Computed values

rev-vdW-DF2 predicts that HCOOH* + Br* → HCOO* + HBr* on Mo(321) (remark: this method missed its lab check) has an activation energy relative to the separately adsorbed reactants of 1.47 eV.
r2SCAN+rVV10//rev-vdW-DF2 predicts that the reaction H2* + Cl* → HCl* + H* on Ru(0001) precovered with 6.9 Cl per nm² (1.02 nm² cell) (remark: the same calculation in rev-vdW-DF2 missed its lab check on clean surfaces' barriers) has an activation energy relative to the separately adsorbed reactants of 1.03 eV.
optB88-vdW//rev-vdW-DF2 gives H* + BF* → B* + HF* on Rh(211) (remark: the same calculation in rev-vdW-DF2 missed its lab check) an activation energy relative to the separately adsorbed reactants of 1.93 eV.
optB88-vdW//rev-vdW-DF2 predicts that C6H6* + O* → cyclo[CCHCHCHCHCH]* + OH* on the Ir(211) surface (remark: the same calculation in rev-vdW-DF2 missed its lab check) has an activation energy relative to the separately adsorbed reactants of 1.86 eV.